Computed values

Within DFT (r2SCAN), hexagonal SrFe₆Ge₆ (P6/mmm) is found to have a log moment slope with log volume of 0.83 and a hydrostatic bulk modulus of 112 GPa.
Within DFT (r2SCAN), monoclinic Ta₅Fe (C2/m) is found to have a log moment slope with log volume of 3.97 and a hydrostatic bulk modulus of 192 GPa.
Within DFT (r2SCAN), tetragonal Ca₂Ni₃RhSn₄ (P4̄m2) is found to have a log moment slope with log volume of 6.52 and a hydrostatic bulk modulus of 89.0 GPa.
Within r2SCAN+U, tetragonal BaNdMn₂O₅ (P4/mmm) (remark: 4f moments left out) is found to have a log moment slope with log volume of 0.25 and a hydrostatic bulk modulus of 126 GPa.